Calculated properties

gas-phase dissociative ionization e⁻ + ZnMe(iBu) → Zn(iBu)⁺ + CH3 + 2 e⁻ by PBE0-D3(BJ)//ωB97X-D3(BJ) (remark: not checked against measurements) -> thermodynamic threshold energy at 0 K 9.72 eV
gas-phase DEA channel RuI(CO)3 + e⁻ → RuI(CO)2⁻ + CO by ωB97M-V//ωB97X-D3(BJ) (remark: not checked against measurements; unsure, as CCSD(T) disagrees) -> thermodynamic threshold energy at 0 K -1.31 eV
reaction Mo(CO)2(PF3)(g) + e⁻ → Mo(CO)2(g) + PF3⁻(g) by ωB97M-V//ωB97X-D3(BJ) (remark: not checked against measurements; a ground state's spin is unsure) -> thermodynamic threshold energy at 0 K 2.68 eV
gas-phase reaction e + AlClBr → AlBr + Cl⁺ + 2e by CCSD(T)//ωB97X-D3(BJ) (remark: not checked against measurements) -> thermodynamic threshold energy at 0 K 15.88 eV
gas-phase dissociative electron attachment e⁻ + MgMe(OH) → Mg(OH)⁻ + CH3 by CCSD(T)//ωB97X-D3(BJ) (remark: not checked against measurements) -> thermodynamic threshold energy at 0 K 1.58 eV
gas-phase electron-impact dissociative ionization SiH3(NSi2H6) + e⁻ → NSi2H6⁺ (rearranged) + SiH3 + 2e⁻ by PBE0-D3(BJ)//ωB97X-D3(BJ) (remark: not checked against measurements) -> thermodynamic threshold energy at 0 K 10.31 eV
gas-phase dissociative electron attachment e⁻ + SiCl2(SMe2) → SiCl(SMe2) + Cl⁻ by B2GP-PLYP-D3(BJ)//ωB97X-D3(BJ) (remark: not checked against measurements) -> thermodynamic threshold energy at 0 K 0.74 eV
the gas-phase dissociative ionization e⁻ + SiH3(dmae) → SiH3⁺ + dmae + 2 e⁻, dmae: 2-dimethylaminoethoxo by CCSD(T)//ωB97X-D3(BJ) (remark: not checked against measurements) -> thermodynamic threshold energy at 0 K 12.89 eV
gas-phase dissociative ionization e⁻ + Mo(NtBu)(NH2) → Mo(NtBu)⁺ + NH2 + 2 e⁻ by PBE0-D3(BJ)//ωB97X-D3(BJ) (remark: not checked against measurements) -> thermodynamic threshold energy at 0 K 9.85 eV
gas-phase ion-pair formation e⁻ + MgH(OEt) → Mg(OEt)⁺ + H⁻ + e⁻ by PBE0-D3(BJ)//ωB97X-D3(BJ) (remark: not checked against measurements) -> thermodynamic threshold energy at 0 K 9.56 eV
reaction WO(NH2)(g) + e⁻ → WO(g) + NH2⁻(g) by CCSD(T)//ωB97X-D3(BJ) (remark: not checked against measurements; a ground state's spin is unsure) -> thermodynamic threshold energy at 0 K 3.04 eV
gas-phase dissociative ionization e⁻ + NiCp(allyl) → Ni(allyl) + Cp⁺ + 2 e⁻ by ωB97M-V//ωB97X-D3(BJ) (remark: not checked against measurements) -> thermodynamic threshold energy at 0 K 12.06 eV